otherwise H-terminated Si(001)-(2×1), reaction GeH4(g) → GeH3* + H* (dissociative adsorption) at the two atoms of one dimer (bare Si and bare Si), lateral cell area of 2.36 nm² by HSE06-D3(BJ)//r2SCAN+rVV10 (remark: r2SCAN+rVV10 missed its lab check on barriers) -> activation barrier from the adsorbed state 0.30 eV, transition-state energy relative to the separated reactants -0.14 eV, activation energy for the back reaction 2.45 eV, effective energy barrier (largest climb from any state to any later state on the path) 0.30 eV
amorphous SiO<sub>2</sub> surface with 4.1 OH nm⁻², etch step (*O)2SiF2 + HCl(g) → (*O)SiClF2 + *OH (HCl breaking the Si-O back bond), one Si at the site coordinated before the step to F at 1.58 and 1.58 Å and O at 1.59 and 1.61 Å, 1.45 nm² simulation cell by rev-vdW-DF2//r2SCAN+rVV10 (remark: r2SCAN+rVV10 missed its lab check on barriers; one patch of a glass that a learned potential made; one site of one small amorphous model; the reference surface relaxed to a lower form; the surface is metastable, as it has a lower form) -> intrinsic activation energy (relative to the adsorbed reactant) 1.33 eV, transition-state energy relative to the separated reactants 1.01 eV, energy barrier for the back reaction 0.73 eV
β-Si<sub>3</sub>N<sub>4</sub>(0001) with 6.0 surface NH<sub>2</sub> and 6.0 surface NH species per square nanometre, reaction N-Hf(C5H5)(NMe2)2* + NH3 → N-Hf(C5H5)(NH2)(NMe2)* + HNMe2 (co-reactant's ligand exchange; following N-H* + HfCp(NMe2)3 → N-Hf(C5H5)(NMe2)2* + HNMe2; the grafted Hf is bonded to one NH of the surface), lateral cell area of 1.50 nm² by ωB97M-V//r2SCAN+rVV10 (remark: r2SCAN+rVV10 missed its lab check on barriers) -> activation barrier from the adsorbed state 0.82 eV, transition-state energy relative to the separated reactants 0.49 eV, energy barrier of the reverse surface reaction, from adsorbed products 0.47 eV, overall energy barrier including desorption (largest rise from any state to a later one) 0.82 eV
Mo (110), bare, reaction CF3C2H4SH → C3H4F3S* + H* (by S-H scission), slab cell with a surface area of 1.12 nm² by rev-vdW-DF2//r2SCAN+rVV10 (remark: r2SCAN+rVV10 missed its lab check on barriers) -> E<sub>a</sub> from the adsorbed state 0.18 eV, transition-state energy relative to the separated reactants -1.53 eV
otherwise clean Si(001)-2×1 with one P atom replacing the atom at the nearest equivalent top site not bonded to the site, reaction SiH2Cl* → SiH2* + Cl* (decomposition of an adsorbed fragment; the group's Cl moves to a surface Si atom that is three or more bonds from its site, and its Si atom bonds to a surface Si atom that is two bonds from its site) at the two atoms of one dimer (Si-SiH2Cl and Si-Cl), lateral cell area of 2.36 nm² by RPBE//r2SCAN+rVV10 (remark: r2SCAN+rVV10 missed its lab check on barriers; a state with two lone dangling bonds may have a lower, spin-polarized form) -> energy barrier measured from the start of the path 0.71 eV, effective energy barrier (largest climb from any state to any later state on the path) 0.81 eV
otherwise H-terminated Si(110), reaction Si2H5* + H* → SiH2* + SiH4(g) (elimination from an adsorbed fragment; the group's SiH3 leaves with the other site's H, and its Si atom bonds to that site) at two bonded surface atoms (Ge-Si2H5 and Ge-H), lateral cell size 1.25 nm² by HSE06-D3(BJ)//r2SCAN+rVV10 (remark: not checked against measurements; a lower path may exist) -> E<sub>a</sub> 2.62 eV, reverse energy barrier from the product state before desorption 1.14 eV
amorphous Al2O3 with 7.2 OH per nm², reaction Ru(dmbd)(CO)3 → Ru(dmbd)(CO)2* + CO (Ru(dmbd)(CO)3 = tricarbonyl(2,3-dimethylbutadiene)ruthenium), 1.11 nm² cell by ωB97M-V//r2SCAN+rVV10 (remark: r2SCAN+rVV10 missed its lab check on barriers; one patch of a glass that a learned potential made; the slab has a lower form) -> E<sub>a</sub> from the adsorbed state 1.46 eV, transition-state energy relative to the separated reactants 0.45 eV
a-HfO<sub>2</sub> with a surface OH coverage of 6.7 per nm², reaction O-H* + Hf(OtBu)4 → O-Hf(OtBu)3* + tBuOH (Hf(OtBu)4 = tetrakis(tert-butoxo)hafnium) at a full inhibitor layer of trimethoxy(propyl)silane (bound by Si(nPr)(OMe)3 + H* → SiC5H13O2* + CH4O; 2.5 per nm²), slab cell with a surface area of 1.19 nm² by r2SCAN+rVV10 (remark: not checked against measurements; crowded by its periodic images; from a constrained structure, not a true saddle; one patch of a glass that a learned potential made) -> E<sub>a</sub> from the adsorbed state 4.30 eV
SrO termination of the clean tetragonal SrTiO<sub>3</sub>(001) surface, etch step CH3F(g) → CH3 (on 1 O) + F (on 2 Sr) (CH3F breaking its C-F bond), A = 1.21 nm² per surface cell by rev-vdW-DF2//r2SCAN+rVV10 (remark: not checked against measurements) -> intrinsic activation energy (relative to the adsorbed reactant) 1.71 eV, transition-state energy relative to the separated reactants 1.34 eV, energy barrier for the back reaction 2.95 eV
otherwise clean GaN(10-10), reaction Al(CH3)3(g) + NH2* → NH(Al(CH3)2)* + CH4(g) (exchange with a surface group; the two bonds swap partners) at a surface Ga atom, a neighbouring N bears H, 1.32 nm² cell by rev-vdW-DF2//r2SCAN+rVV10 (remark: not checked against measurements) -> activation barrier from the adsorbed state 1.71 eV, transition-state energy relative to the separated reactants -0.35 eV, energy barrier of the reverse surface reaction, from adsorbed products 1.41 eV
Ge(100)-(2×1), with one H on each dimer atom, reaction Ge-H* + Hf(NMe2)4 → Ge-NMe2* + HfH(NMe2)3 (ligand's swap with surface hydrogen), 1.28 nm² cell by r2SCAN+rVV10 (remark: not checked against measurements; a lower path may exist) -> activation barrier from the adsorbed state 0.95 eV, transition-state energy relative to the separated reactants 0.26 eV, energy barrier of the reverse surface reaction, from adsorbed products 0.18 eV, overall energy barrier including desorption (largest rise from any state to a later one) 1.58 eV
4H-polytype SiC, (0001) surface with bilayer steps, remaining dangling bonds terminated by H, reaction H(g) + F* → HF(g) (abstraction by a radical) at a surface C atom at a step's edge, H* on an C next to the site, 2.62 nm² cell by RPBE//r2SCAN+rVV10 (remark: r2SCAN+rVV10 missed its lab check on barriers; a barrierless path may exist) -> activation barrier from the adsorbed state 0.47 eV, transition-state energy relative to the separated reactants 0.57 eV, energy barrier of the reverse surface reaction, from adsorbed products 2.57 eV, overall energy barrier including desorption (largest rise from any state to a later one) 0.57 eV
clean 2×1-reconstructed Si(001) surface with one Sn atom at the nearest like surface site to which the reaction site is not bonded, reaction PH3(g) → PH2* + H* (dissociative adsorption) at the two atoms of one dimer (bare Si and bare Si), lateral cell area of 2.36 nm² by r2SCAN+rVV10 (remark: this method missed its lab check on barriers; the adsorbed state is at another site) -> activation barrier from the adsorbed state 0.89 eV
OH-terminated amorphous InGaZnO<sub>4</sub> (6.9 OH/nm²), reaction O-H* + TiCl4 → O-TiCl3* + HCl (first ligand exchange), lateral cell area of 1.16 nm² by ωB97M-V//r2SCAN+rVV10 (remark: r2SCAN+rVV10 missed its lab check on barriers; a barrierless path may exist; one patch of a glass that a learned potential made; other bonds change too) -> energy barrier measured from the start of the path 1.33 eV, transition-state energy relative to the separated reactants -1.19 eV, energy barrier of the reverse surface reaction, from adsorbed products 0.36 eV, overall energy barrier including desorption (largest rise from any state to a later one) 1.33 eV
clean TiN(100), reaction SiMe2(tBu)(NMe2) → C8H20NSi* + H* (by C-H scission, on the surface's metal atoms; SiMe2(tBu)(NMe2) = (tert-butyl)(dimethylamino)dimethylsilane), slab cell with a surface area of 1.16 nm² by optB88-vdW//r2SCAN+rVV10 (remark: r2SCAN+rVV10 missed its lab check on barriers) -> E<sub>a</sub> from the adsorbed state 1.83 eV, transition-state energy relative to the separated reactants 0.77 eV
borosilicate glass with four B to 15 Si (modelled as Si30B8O72), reaction B-O + NH3 → B-NH2 + H-O of one molecule with one B-O bond, at one 1.36 Å bond picked as typical, with the attacked B bonded to 3 O, and the leaving O to 1 B and 1 Si at an angle of 145° to the bond by PBE0-D3(BJ) on r2SCAN+rVV10 geometries (remark: barely checked against measurements; the glass is a bond-switching model; other bonds change too; probably about 0.2 eV too low, to judge by coupled cluster on molecules; includes the molecule's move from another atom, where it may react more easily) -> activation energy E<sub>a</sub> from the lowest-energy pre-reaction state at the bond 1.83 eV
bare Cu(111), reaction benzaldehyde → C7H5O* + H* (by C-H scission), 0.88 nm² cell by rev-vdW-DF2//r2SCAN+rVV10 (remark: r2SCAN+rVV10 missed its lab check on barriers) -> E<sub>a</sub> from the adsorbed state 0.82 eV, transition-state energy relative to the separated reactants 0.36 eV
OH-terminated amorphous Ta<sub>2</sub>O<sub>5</sub> (4.7 OH/nm²), reaction O-H* + TaCl5 → O-TaCl4* + HCl (first ligand exchange), lateral cell area of 1.27 nm² by rev-vdW-DF2//r2SCAN+rVV10 (remark: r2SCAN+rVV10 missed its lab check on barriers; one patch of a glass that a learned potential made; other bonds change too) -> activation barrier from the adsorbed state 0.48 eV, transition-state energy relative to the separated reactants -1.78 eV, reverse activation energy from an intermediate 0.06 eV, overall energy barrier including desorption (largest rise from any state to a later one) 0.91 eV
amorphous AlOF model, ligand transfer F* + Sn(acac)2 → acac* + SnF(acac), which hands acac to a top Al atom (originally bonded to 4 F and 2 O), A = 1.39 nm² per surface cell by RPBE//r2SCAN+rVV10 (remark: r2SCAN+rVV10 missed its lab check on barriers; a lower path may exist; crowded by its periodic images; one site of one small amorphous model; the saddle covers only part of the step; the saddle may be that of another motion; the starting site has a lower form) -> intrinsic activation energy (relative to the adsorbed reactant) 2.21 eV, transition-state energy relative to the separated reactants 2.52 eV, reverse activation energy from an intermediate 0.35 eV